Simulation summary

## Σ3 (11-1)/(-1-15)[1-10] asymmetric tilt grain boundary in fcc Cu, 0 K tensile test normal to the GB at fixed cross section, bicrystal model with 39 sites, 2.5 Å smallest width and 14 Å GB spacing, plane waves up to 450 eV, elongation relative to the clean bicrystal, tension positive
RPBE results
remark: not fully relaxed
normal stress at 15.75% strain: 9.0 GPa
normal stress at 16.5% strain: 9.1 GPa
normal stress at 18% strain: 9.1 GPa